First-principles data

We ran r²SCAN+rVV10 on antipolar orthorhombic (Pbca) ZrO2 with Y on 6.25% of the cation sites, Gd on 6.25% of the cation sites and compensating vacancies on 3.12% of the O sites (stress-free, one quasi-random Zr28Y2Gd2O62 cell) and found that its volume per cation is 34.42 Å^3.
We ran r²SCAN-D4//rev-vdW-DF2 on solid Zr(C11H19O4)2(NEt2)2 (C11H19O4 has SMILES CC(C)(C)OC(=O)C=C([O-])OC(C)(C)C) (ordered model of a disordered molecular solid, space group P1̄, 4 formula units in the primitive cell, assumed isostructural with the hafnium analog) (remark: the same calculation in rev-vdW-DF2 missed its lab check on differences between like compounds) and found that its sublimation energy at 0 K without ZPE is 147.8 kJ mol⁻¹, its molar enthalpy of sublimation at T = 298 K, taken as the electronic sublimation energy minus 2RT is 142.8 kJ mol⁻¹ and its D4 dispersion contribution to the static sublimation energy is 103.4 kJ mol⁻¹.
When supported Ni_6 cluster on bare β-phase Mo₂N(001) (lowest-energy geometry found, no chemical reaction with the support) is calculated with RPBE (remark: the same calculation in r2SCAN+rVV10 missed its lab check), the per-atom dissociation energy of the supported cluster into isolated adatoms is 0.10 eV, the E_(N−1) + E1 − EN (adsorbed clusters and isolated adatom) is 0.02 eV, the energy per atom relative to the bulk metal is 0.51 eV, the average energy per atom needed to remove all atoms of the cluster from the surface to vacuum as free atoms is 3.62 eV and the ΔE of fission into supported clusters of size 4 and 2 is 0.34 eV.
We ran optB88-vdW//r²SCAN+rVV10 on the reaction O-H* + GeH4 → O-GeH3* + H2 on model SiOCH: methylated a-SiO₂, 2.8 Si-CH₃ nm⁻², 1.4 OH nm⁻² (1.45 nm² supercell) (remark: r2SCAN+rVV10 missed its lab check on barriers; one patch of a glass that a learned potential made; the slab may have a lower form) and found that its activation barrier from the adsorbed state is 2.00 eV and its transition-state energy relative to the separated reactants is 1.58 eV.
When interstitial fluorine in amorphous indium gallium zinc oxide (In:Ga:Zn = 2:3:1) (fluoride site at q = -1, F–In bond lengths 2.09 and 2.23 Å, Fermi level at the CBM, referenced to ½F₂) is calculated with r²SCAN (remark: a learned potential made the glass; not checked against measurements; one site in one model), the defect formation energy E^f[X^q] for q = -1 is -3.49 eV.
When the bond scission of adsorbed WHBr that gives WH* and Br* on tungsten (110) is calculated with rev-vdW-DF2 (remark: this method puts whole depositions too far uphill), the ΔE_rxn (species adsorbed separately) is 0.26 eV.
When an O atom (neighbours Zn at 1.95 Å (which has 4 O), Zn at 1.96 Å (5 O), In at 2.14 Å (4 O), In at 2.62 Å (6 O); 2.73 Å from the defect) at interstitial H (charge -1; as H on metal; nearest metals In at 1.8 Å, Zn at 2.3 Å, Zn at 2.6 Å, Zn at 2.7 Å and In at 3.2 Å) in indium zinc oxide (amorphous, 1 In per 1 Zn) is calculated with LAK ΔSCF on r²SCAN geometries (remark: not checked against measurements; a learned potential made the glass; usually not the lowest form at this charge; without the cell's charged background, about 0.2 eV higher per unit of positive charge), the EB(O 1s) − ⟨EB(O 1s, defect-free film)⟩ is -0.39 eV.
When an H atom (neighbours In at 1.81 Å (which has 4 O), In at 2.06 Å (5 O); nearest O at 2.66 and 2.74 Å) at interstitial H (charge -1; as H on metal; nearest metals In at 1.8 Å, In at 2.1 Å, Zn at 2.9 Å, In at 3.4 Å and In at 3.5 Å) in amorphous InGaZnO4 of low density (5.53 g/cm³) is calculated with HSE06 on r²SCAN geometries (remark: such values missed their lab check, which had only other elements; a learned potential made the glass; usually not the lowest form at this charge), the ²H quadrupole coupling constant C_Q is 0.062 MHz and the EFG asymmetry parameter η is 0.24.
When SF6 adsorbed on Si(100)-(2×1), with one H on each dimer atom (coverage 0.85 per nm², reacted: split into SF4 (unbound) and 2 × F (on Si), 2 S-F bonds opened) is calculated with r²SCAN+rVV10 (remark: not checked against measurements; other products may be lower), the adsorption energy of the reacted state relative to the gas-phase molecule (negative if exothermic) is -3.63 eV.
When an O atom (bonded to 2 Zr at 1.97 to 2.00 Å with an angle of 144°; 6.2 Å from the defect's centre; 5.1 Å into the amorphous ZrO2 from the interface) at an O vacancy (charge 0; 1.7 Å into the amorphous ZrO2 from the interface) in a stack of amorphous Al₂O₃ capped with amorphous ZrO₂ is calculated with HSE06 (remark: one small model of the interface), the O IAO charge (ground state) is -0.76 e.
When an hcp Ru(0001) – CsCl-type RuAl(110) heterointerface (bottom-to-top order, commensurate at 10:5 surface unit cells, ≤2.5% strain, close-packed directions aligned) is calculated with GGA-PBEsol (remark: the same calculation in r2SCAN missed its lab check; an idealized interface), the work of adhesion between bottom Ru and top RuAl is 4.91 J m⁻².
We ran scalar-relativistic r²SCAN on an isolated P⁰–Zn⁰ atom pair (lowest-energy electronic solution found, vs. two non-interacting atoms) (remark: not checked against measurements) and found that its interaction energy at a separation of 1.8 Å is 0.984 eV, its interaction energy at a separation of 2 Å is -0.048 eV and its interaction energy at a separation of 2.2 Å is -0.465 eV.
When the gas-phase reaction Ir(iPr-amd)(CO)2 + H2 → IrH(CO)2 + HiPr-amd (iPr-amd: N,N'-diisopropylacetamidinato) is calculated with r²SCAN-D4//PBE0-D3(BJ) (remark: not checked against measurements; the saddle lies below the separated products; oxidative addition wasn't searched), the one-step barrier height in enthalpy at 298 K with respect to the free reactants is 87.0 kJ mol⁻¹.
We ran RPBE//r²SCAN+rVV10 on the reaction Al (adatom) + In (top layer) → Al (top layer) + In (adatom) (an adatom's exchange into the top layer) on clean InP(110) (1.47 nm² cell) (remark: not checked against measurements) and found that its E_rxn is -0.98 eV and its energy of reaction to the product, lowest-energy site found is -1.06 eV.
When a Zr substitutional on Al in α-alumina (R3̄c) (charge 0, spin 1/2, about C1 symmetry, nucleus: Al with 6 O at 1.83 to 1.98 Å, 3.64 Å from the atom with the most spin) is calculated with DD-PBE0 on HSE06 geometries (remark: the isotropic part lacks core polarization), the isotropic component of the aluminum-27 hyperfine interaction is 16.8 MHz and the axial part b of the aluminum-27 hyperfine interaction (A∥ = A_iso + 2b) is 0.93 MHz.
We ran HSE06 on r²SCAN+rVV10 geometries on non-polar orthorhombic (Pbcn) HfO2 with In on 12.5% of the cation sites and compensating vacancies on 3.12% of the O sites (stress-free, one quasi-random Hf28In4O62 cell) (remark: not checked against measurements) and found that its energy of the highest filled state with respect to the polar Pca2_1 phase's, with the anions as the alignment reference is -0.37 eV and its conduction band minimum relative to that of the polar Pca21 phase (aligned at the anions) is -0.72 eV.